Simulation summary

- Cd4HgSeTe4 (I-4): GGA-PBEsol volume 33 Å³/atom
- ordered In0.8Al0.2N (Imm2), +1.2% uniaxial strain along [010]: GFN1-xTB (tight binding) (remark: without LO-TO splitting) highest zone-center phonon 475 cm-1
- SrHgSn (P63mc), -2% uniaxial strain along [0001]: GGA-PBEsol density of states within about 0.2 eV of the Fermi level 0.134 states/eV per atom, energy relative to the unstrained cell 1.691 meV/atom, uniaxial stress, positive in tension -0.964 GPa
- Mo3Se2Te4 (P3m1): r2SCAN+rVV10 density 7.164 g/cm³, mean distance to the nearest neighbour 2.658 Å, lattice constant a 3.457 Å, mean distance from the Mo site to its 6 nearest neighbours 2.658 Å
- Sn3Ge4C (P3m1): PET-OMAD-S (machine-learned potential) (remark: without LO-TO splitting) highest zone-center phonon 574 cm-1
- ordered Cd0.2Mg0.6Zn0.2S0.2Te0.8 (Cm): MACE-MPA-0 (machine-learned potential) transverse speed of sound in a polycrystal 1.898 km/s, elastic Debye temperature 200.4 K
- In4C2SSe (I-4): GGA-PBEsol (remark: without LO-TO splitting) highest zone-center phonon 614 cm-1
- barium lanthanum ruthenium oxide Ba2LaRuO6 (R-3), +1% uniaxial strain along [0001]: HSE06 hybrid DFT (remark: not the ground state; without LO-TO splitting) highest zone-center phonon 759 cm-1
- intermetallic Ti3Pd5 (P4/mmm): HSE12s (remark: doubtful: the k-mesh, or the interpolation on it, may be too coarse) density of states within about 0.2 eV of the Fermi level 0.434 states/eV per atom
- NbIr (P4/mmm), +0.8% biaxial strain in the (110) plane: HSE06 hybrid DFT calculated band gap 0.0 eV [experiment: unstrained NbIr (phase not stated): band gap 0 eV (a metal, no gap)]
- Fe2Sb2O7 (C2/m): r2SCAN meta-GGA (remark: not the ground state) density of states within about 0.4 eV of the Fermi level 0.241 states/eV per atom, spin polarisation near the Fermi level -85.81 %, shear modulus (Hill average) 25.95 GPa, Young's modulus (Hill average) 70.53 GPa, largest spin moment on one atom 3.607 μB, Poisson's ratio (Hill average) 0.359
- magnesium yttrium sulfide MgY3S (Pm-3m): MACE-MPA-0 (machine-learned potential) shear modulus (Hill average) 29.87 GPa, Young's modulus (Hill average) 76.92 GPa, elastic constant C11 134.5 GPa, elastic constant C12 23.23 GPa, elastic constant C44 19.17 GPa, Poisson's ratio (Hill average) 0.287